With LDA, we obtain for Cd5ZnS5Se in P2, No. 3 an average electron effective mass of 0.09 m₀.